DFT results

Within DFT (LDA), YBiO2I2 in P4mm (remark: doubtful: it includes the strain energy of another functional's geometry) is found to have a ΔEf of -2.25 eV atom⁻¹. Within DFT (LDA), Nb4BC7 in P-6m2 (remark: doubtful: it includes the strain energy of another functional's geometry) is found to have a ΔEf of 0.46 eV atom⁻¹. Within r2SCAN+rVV10, Co2AgAl in P3m1 (remark: doubtful: it includes the strain energy of another functional's geometry) is found to have a ΔEf of 0.11 eV atom⁻¹. Within DFT-PBEsol, Sr2Pd2Zn3 in C2/m is found to have a ΔEf of -0.48 eV atom⁻¹. Within HSE06+D3(BJ), Zr2TaSe4STe in Cm is found to have a ΔEf of -1.26 eV atom⁻¹. Within MS-B86bl, Sn4Se3S2 in Cm (remark: doubtful: it includes the strain energy of another functional's geometry) is found to have a ΔEf of -0.28 eV atom⁻¹. MnAgIn2Se4 in I-42m was studied in MACE-MPA-0 (machine-learned potential), where its ΔEf equals -0.43 eV atom⁻¹. Within DFT-PBEsol, La2Sc2Ge2N in I4/mmm is found to have a ΔEf of -1.24 eV atom⁻¹. Mo2P3 in C2/m was studied in DFT (LDA) (remark: doubtful: it includes the strain energy of another functional's geometry), where its ΔEf equals -0.59 eV atom⁻¹. CaZnS2 in Pmmn was studied in r2SCAN+rVV10 (remark: doubtful: it includes the strain energy of another functional's geometry), where its ΔEf equals -1.56 eV atom⁻¹. Ta2VMn2Co in Cmcm was studied in GAM, where its ΔEf equals -0.02 eV atom⁻¹. An ultrathin sheet of HfZrTaS6 in P312 (1 layer) was studied in r2SCAN+SOC (remark: doubtful: it includes the strain energy of another functional's geometry), where its ΔEf equals -1.56 eV atom⁻¹. Within GAM, ordered Ba3Mo0.5W1.5O9 in R3 (remark: doubtful: it includes the strain energy of another functional's geometry) is found to have a ΔEf of -2.25 eV atom⁻¹. Y6Rh5Ga in Immm was studied in hybrid DFT (HSE06) (remark: doubtful: it includes the strain energy of another functional's geometry), where its ΔEf equals -0.94 eV atom⁻¹. Hf2TaSe4Te2 in C2/m was studied in DFT (r2SCAN) (remark: doubtful: it includes the strain energy of another functional's geometry), where its ΔEf equals -1.11 eV atom⁻¹. Within hybrid DFT (HSE06), Ba4SrAu in P2_1/m (remark: doubtful: it includes the strain energy of another functional's geometry) is found to have a ΔEf of -0.20 eV atom⁻¹.